[PBEsol on HSE06 geometries] Si, boron-vacancy complex (BSi–VSi), charge -1, spin 1, about C3v symmetry, nucleus: Si with 3 Si at 2.36 to 2.37 Å, with the most spin, mean of 3 alike: net spin within the atom's Voronoi cell = 0.317 electrons
[DD-PBE0 on HSE06 geometries] 4H-SiC [P63mc], vacancy of C next to a vacancy of Si, 4H polytype, charge -1, spin 1/2, on the quasi-cubic site of C and the quasi-cubic site of Si, about Cs symmetry, nucleus: Si with 4 C at 1.80 to 1.92 Å, 4.84 Å from the atom with the most spin, mean of 2 alike: net spin within the atom's Voronoi cell = 0.005 electrons
[PBEsol on HSE06 geometries] m-HfO₂, hydrogen-nitrogen pair (Hᵢ–Nᵢ), charge +1, spin 1/2, about C1 symmetry, nucleus: Hf with 7 O at 2.03 to 2.30 Å and 1 N at 2.86 Å, 2.86 Å from the atom with the most spin (remark: this charge is never the stable one): net spin within the atom's Voronoi cell = 0.007 electrons
[r2SCAN on HSE06 geometries] α-quartz SiO2 [P3221], As on Si's site next to a vacancy of Si, charge 0, spin 1/2, about C1 symmetry, nucleus: Si with 4 O at 1.60 to 1.62 Å, 3.6 Å from the atom with the most spin: net spin within the atom's Voronoi cell = 0.000 electrons